Computed values

crystal & symmetry & system & theory & result \\
\hline
EuC2 & I4/mmm & - & r2SCAN meta-GGA & electronic density of states near the Fermi level (within about 0.2 eV) 1.556 states/eV per atom; mean Fermi velocity ⟨v$_{F}$⟩ 0.804 10⁵ m/s; spin polarization near the Fermi level 93.41 %; largest local spin magnetic moment μ$_{spin}$ 6.634 μ_B \\
tetragonal MoGe$_{2}$ & - & platinum at the germanium position ($\mathrm{Pt_{Ge}}$), 1/18 substitution & r2SCAN+SOC & ΔE$_{sub}$ 1.29 eV \\